Simulation summary

Si(100)(2×1) saturated with one OH/H pair per dimer (all OH on one side of the row), MoO2Cl2 adsorbed, A = 1.18 nm² per cell by r2SCAN+rVV10 → shortest molybdenum–oxygen distance, from the molecule to the surface 2.26 angstrom, shortest oxygen–hydrogen distance, from the molecule to the surface 1.91 angstrom, shortest chlorine–hydrogen distance, from the molecule to the surface 2.51 angstrom, Δd_max(Mo–Cl)/d_0 upon adsorption 3 %
β-Si3N4(0001) with surface group densities of 6.0 nm⁻² (OH) and 6.0 nm⁻² (NH), MoF6 adsorbed, A = 1.50 nm² per cell by r2SCAN+rVV10 (remark: includes a surface proton's move; the slab has a lower form) → shortest molybdenum–oxygen distance, from the molecule to the surface 1.89 angstrom, shortest fluorine–hydrogen distance, from the molecule to the surface 1.79 angstrom, Δd_max(Mo–F)/d_0 upon adsorption 11 %, sum of the Bader net atomic charges over the adsorbed molecule -0.47 e